r2SCAN gives Zr6Rh5Au in Immm a permittivity at 633 nm (ε1) of -6.0 and a permittivity at 633 nm (ε2) of 9.4.
r2SCAN predicts that PtNi2Zr in P4/mmm, no. 123 has a permittivity at 633 nm (ε1) of 15 and a permittivity at 633 nm (ε2) of 45.
r2SCAN gives Zn4Au3PdCa2 in P-4m2, no. 115 a permittivity at 633 nm (ε1) of -13 and a permittivity at 633 nm (ε2) of 12.
r2SCAN predicts that InIrTi2 in P4/mmm, no. 123 has a permittivity at 633 nm (ε1) of 2.9 and a permittivity at 633 nm (ε2) of 29.
r2SCAN predicts that CdAuYb in Pnma, no. 62 has a permittivity at 633 nm (ε1) of -11 and a permittivity at 633 nm (ε2) of 15.
r2SCAN predicts that YbAu2 in I4/mmm has a permittivity at 633 nm (ε1) of -0.31 and a permittivity at 633 nm (ε2) of 15.
r2SCAN gives LiGe in I41/a, no. 88 a permittivity at 633 nm (ε1) of 12 and a permittivity at 633 nm (ε2) of 23.
r2SCAN predicts that Ag2Cu3Sr in P6/mmm, no. 191 has a permittivity at 633 nm (ε1) of -10 and a permittivity at 633 nm (ε2) of 6.8.